S in an interstitial position (S(i)) in Al [Fm-3m] (at 1 bar S2, assuming no compound formation) was studied in r²SCAN+rVV10 on rescaled r²SCAN geometries (remark: not checked against measurements), where its base-10 logarithm of the solid solubility of sulfur at 100 °C in atoms per matrix atom equals -23.2, its base-10 logarithm of the solid solubility of sulfur at 400 °C in atoms per matrix atom equals -15.0 and its base-10 logarithm of the solid solubility of sulfur at 800 °C in atoms per matrix atom equals -11.1.
Interstitial S in IrSi [Pnma] (under 1 bar of S2, if no compound forms) was studied in DFT-r2SCAN (remark: not checked against measurements), where its base-10 logarithm of the solid solubility of sulfur at 100 °C in atoms per matrix atom equals -36.9, its base-10 logarithm of the solid solubility of sulfur at 400 °C in atoms per matrix atom equals -23.0 and its base-10 logarithm of the solid solubility of sulfur at 800 °C in atoms per matrix atom equals -16.5.
S in an interstitial position (S(i)) in VSi2 [P6222] (at 1 bar S2, assuming no compound formation) was studied in RPBE on rescaled r²SCAN geometries (remark: not checked against measurements), where its base-10 logarithm of the solid solubility of sulfur at 100 °C in atoms per matrix atom equals -71.3, its base-10 logarithm of the solid solubility of sulfur at 400 °C in atoms per matrix atom equals -42.0 and its base-10 logarithm of the solid solubility of sulfur at 800 °C in atoms per matrix atom equals -28.3.